| formula | symmetry | theory | result |
|---|---|---|---|
| monoclinic YSc$_{5}$Sb$_{6}$ | C2/m, monoclinic | r2SCAN+rVV10 | imaginary part of the dielectric constant due to interband transitions at 0.5 eV 4.2; imaginary part of the dielectric constant due to interband transitions at 0.75 eV 2.8; imaginary part of the dielectric constant due to interband transitions at 1 eV 14; imaginary part of the dielectric constant due to interband transitions at 1.25 eV 17; imaginary part of the dielectric constant due to interband transitions at 1.5 eV 17; imaginary part of the dielectric constant due to interband transitions at 2 eV 15 |
| monoclinic NbVSe$_{4}$ | P2/m, monoclinic | r2SCAN+rVV10 | stiffness matrix element C$_{44}$ 8.4 GPa; stiffness matrix element C$_{55}$ 6.6 GPa; stiffness matrix element C$_{66}$ 45.6 GPa; stiffness matrix element C$_{15}$ 1.1 GPa; stiffness matrix element C$_{25}$ 1.2 GPa; stiffness matrix element C$_{35}$ 0.5 GPa |
| rhombohedral Ag$_{2}$CdGeCl$_{6}$ | R3, rhombohedral | r2SCAN+rVV10 | energy separation between the two highest valence bands 0.23 eV |
| cubic Tl$_{2}$NiVF$_{6}$ | Fm$\bar{3}$m, cubic | r2SCAN+U shifted to the HSE06 gap | refractive index extrapolated to infinite wavelength 1.82; high-frequency relative permittivity 3.31; real refractive index (589 nm) 1.85; optical absorption edge at 1 μm⁻¹ (direct transitions only) 4.11 eV; theoretical onset energy in excess of the band gap E$_{g}$ 1.55 eV; optical absorption edge at 10 μm⁻¹ (direct transitions only) 5.84 eV |